With PBEsol+DMFT, we obtain for spinel Ti<sub>2</sub>MgO<sub>4</sub> (+2% biaxial strain in the (110) plane) a largest screened d-shell local moment in the paramagnetic phase of 0.618 μB, a max. instantaneous d moment of 1.404 μB and a mass enhancement m*/m of 1.888.
With PBEsol+DMFT, we obtain for MnKF<sub>2</sub>Cl<sub>2</sub> (space group P4/mmm, #123) a largest screened d-shell local moment in the paramagnetic phase of 4.064 μB and a max. instantaneous d moment of 4.145 μB.
Calculations on ReNb<sub>2</sub>ZrS<sub>8</sub> (space group P3m1, #156) (-0.8% biaxial strain in the (0001) plane) with PBEsol+DMFT yield a largest screened d-shell local moment in the paramagnetic phase of 0.277 μB, a max. instantaneous d moment of 1.697 μB and a mass enhancement m*/m of 1.146.
Calculations on HfW2VC4 (space group P4/mmm) with PBEsol+DMFT yield a largest screened d-shell local moment in the paramagnetic phase of 0.319 μB, a max. instantaneous d moment of 1.816 μB and a mass enhancement m*/m of 1.162.
Calculations on NiAs-type chromium monotelluride (space group P6<sub>3</sub>/mmc, #194) with PBEsol+DMFT yield a largest screened d-shell local moment in the paramagnetic phase of 4.078 μB and a max. instantaneous d moment of 4.202 μB.
Calculations on Nb<sub>2</sub>TaSi<sub>2</sub> (space group P4/mbm, #127) with PBEsol+DMFT yield a largest screened d-shell local moment in the paramagnetic phase of 0.051 μB, a max. instantaneous d moment of 1.705 μB and a mass enhancement m*/m of 1.046.
Calculations on Co<sub>2</sub>V (space group Immm, #71) (on the lattice of WCo2) with PBEsol+DMFT yield a largest screened d-shell local moment in the paramagnetic phase of 0.463 μB, a max. instantaneous d moment of 1.907 μB and a mass enhancement m*/m of 1.741.
With PBEsol+DMFT, we obtain for InVSbF<sub>6</sub> (space group P3, #143) (-1% biaxial strain in the (0001) plane) a largest screened d-shell local moment in the paramagnetic phase of 2.971 μB and a max. instantaneous d moment of 3.005 μB.
Calculations on AlCuRuIr (space group F-43m, #216) with PBEsol+DMFT yield a largest screened d-shell local moment in the paramagnetic phase of 0.292 μB, a max. instantaneous d moment of 1.493 μB and a mass enhancement m*/m of 1.186.
Calculations on MoSeTe (space group R3m, #160) (+3% biaxial strain in the (0001) plane) with PBEsol+DMFT yield a largest screened d-shell local moment in the paramagnetic phase of 0.000 μB and a max. instantaneous d moment of 1.797 μB.
Calculations on molybdenum phosphide (MoP) (space group P-6m2, #187) (-2% biaxial strain in the (11-20) plane) with PBEsol+DMFT yield a largest screened d-shell local moment in the paramagnetic phase of 0.068 μB, a max. instantaneous d moment of 1.709 μB and a mass enhancement m*/m of 1.089.
With PBEsol+DMFT, we obtain for SnCuF<sub>6</sub> (space group P-1, #2) (-4.5% uniaxial strain along [010]) a largest screened d-shell local moment in the paramagnetic phase of 0.970 μB and a max. instantaneous d moment of 0.987 μB.
With PBEsol+DMFT, we obtain for Pt<sub>2</sub>VTa (space group Fmmm, #69) a largest screened d-shell local moment in the paramagnetic phase of 0.472 μB, a max. instantaneous d moment of 1.940 μB and a mass enhancement m*/m of 1.294.
Calculations on NbHfAsP (space group P-6m2, #187) with PBEsol+DMFT yield a largest screened d-shell local moment in the paramagnetic phase of 0.133 μB, a max. instantaneous d moment of 1.740 μB and a mass enhancement m*/m of 1.076.
Calculations on Nb<sub>2</sub>CuSb<sub>3</sub> (space group P-4m2, #115) (+1.5% uniaxial strain along [001]) with PBEsol+DMFT yield a largest screened d-shell local moment in the paramagnetic phase of 0.180 μB, a max. instantaneous d moment of 1.770 μB and a mass enhancement m*/m of 1.135.
With PBEsol+DMFT, we obtain for YMn2Cu (space group R3m) (on the lattice of YMn2Zn) a largest screened d-shell local moment in the paramagnetic phase of 0.513 μB, a max. instantaneous d moment of 2.200 μB and a mass enhancement m*/m of 1.547.
Calculations on Nb<sub>3</sub>Zr<sub>5</sub> (space group P4/mmm, #123) with PBEsol+DMFT yield a largest screened d-shell local moment in the paramagnetic phase of 0.294 μB, a max. instantaneous d moment of 1.806 μB and a mass enhancement m*/m of 1.089.
Calculations on Ta3Nb2Zn (space group P4/mmm) with PBEsol+DMFT yield a largest screened d-shell local moment in the paramagnetic phase of 0.102 μB, a max. instantaneous d moment of 1.721 μB and a mass enhancement m*/m of 1.043.
Calculations on NiAgFe (space group I4mm, #107) (on the lattice of FeRhNi) with PBEsol+DMFT yield a largest screened d-shell local moment in the paramagnetic phase of 2.214 μB and a max. instantaneous d moment of 2.548 μB.
Calculations on gamma′-trinickel aluminide (-0.8% biaxial strain in the (001) plane) with PBEsol+DMFT yield a largest screened d-shell local moment in the paramagnetic phase of 0.154 μB, a max. instantaneous d moment of 0.999 μB and a mass enhancement m*/m of 1.655.
Calculations on RuCaSr<sub>2</sub>O<sub>6</sub> (space group I4/m, #87) with PBEsol+DMFT yield a largest screened d-shell local moment in the paramagnetic phase of 1.416 μB and a max. instantaneous d moment of 2.087 μB.
With PBEsol+DMFT, we obtain for TiTa<sub>3</sub>C<sub>2</sub> (space group P-3m1, #164) a largest screened d-shell local moment in the paramagnetic phase of 0.083 μB, a max. instantaneous d moment of 1.537 μB and a mass enhancement m*/m of 1.035.
Calculations on Ni2Si (space group Fm-3m) with PBEsol+DMFT yield a largest screened d-shell local moment in the paramagnetic phase of 0.072 μB, a max. instantaneous d moment of 0.981 μB and a mass enhancement m*/m of 1.248.
Calculations on AuHfTi (space group P-3m1, #164) (on the lattice of TiNbAu) with PBEsol+DMFT yield a largest screened d-shell local moment in the paramagnetic phase of 0.178 μB, a max. instantaneous d moment of 1.658 μB and a mass enhancement m*/m of 1.074.